Task: estimate the r2SCAN meta-GGA result for a Ga atom (with a share of the trapped electrons; neighbours O at 1.89, 1.91 and 1.91 Å; nearest metal In at 2.68 Å; 1.81 Å from the defect) at an O vacancy holding one H (charge -1; as H on metal; the missing O was bonded to 1 In, 2 Ga and 1 Zn; nearest metals Ga at 1.8 Å, In at 1.9 Å, Ga at 2.3 Å, Zn at 2.3 Å and Ga at 3.5 Å) in a-In–Ga–Zn–O with cation ratio In:Ga:Zn = 3:2:1 (remark: not checked against measurements; a learned potential made the glass; metals trap two of the electrons, and in HSE06 such forms are almost never as stable as charge +1; without the cell's charged background, about 0.2 eV higher per unit of positive charge; with the core hole its sign may differ).
Answer: initial-state Ga 1s core-level shift (CLS) from the mean Ga binding energy in the defect-free film 0.22 eV and Ga 1s BE shift (initial state only, same atom, defective minus pristine) 0.06 eV